| Compound | System | Theory | Remark | Result |
|---|---|---|---|---|
| interstitial O near the interface of SiO2 with the ±c faces of 4H-SiC | 0.6 Å into the amorphous SiO2 from interface 2, the C face, (000-1), of 4H-SiC against SiO2, bonded to 1 C + 2 Si at charge +2, bonded to 2 Si at charge -2 | r2SCAN | one site in one model; a metastable level in HSE06; its depth differs with its charge; the same calculation in HSE06 missed its lab check | transition level above valence band of 4H-SiC (+2/+1) 0.10 eV |
| V_O–2H complex near the Al2O3/4H-SiC(0001) interface | 0.8 Å into the amorphous Al2O3 from interface 1, the Si face (0001) of 4H-SiC against Al2O3 | HSE06 | one site in one model; a metastable level; the passivant doesn't stay bonded at the defect; this method missed its lab check | transition level above valence band of 4H-SiC (+4/+3) 0.79 eV |